trigonal Cd2ZnSe2Te [P3m1, #156] by DFT-LDA → mean electron mass 0.05 electron masses
hexagonal AgHF2 [P6_3/mmc, #194] by HISS → mean electron mass 0.60 electron masses
monoclinic B6As5Sb [Cm, #8], (001) in-plane biaxial strain of -1% by GLLB-SC → mean electron mass 0.30 electron masses
monoclinic ScSb3Se4Te2 [Cm, #8] by r2SCAN+rVV10 → mean electron mass 0.31 electron masses
CaAt2 [P-3m1], +3% biaxial strain in the (0001) plane, other dimensions held by HSE06+D3 → mean electron mass 0.23 electron masses
CClN [Imm2] by HSE06+D3 → mean electron mass 0.79 electron masses
orthorhombic Lu2SSe2 [Immm, #71], -2% [001] uniaxial strain by AM05 → mean electron mass 0.34 electron masses
orthorhombic Ge2N2O [Cmc2_1, #36] by DFT-LDA → mean electron mass 0.32 electron masses
rhombohedral Pb4SnSTe4 [R-3m, #166] by r²SCAN (remark: doubtful) → mean electron mass 0.15 electron masses
tetragonal Mg2CdHgTe4 [I-4, #82], (001) in-plane biaxial strain of +1.5% by WC → mean electron mass 0.10 electron masses
orthorhombic SrS3 [Aea2, #41] by r²SCAN (remark: doubtful: two programs disagree under PBEsol) → mean electron mass 0.80 electron masses
RhSi4O10 [P4/ncc] by rVV10 (remark: doubtful) → mean electron mass 3.91 electron masses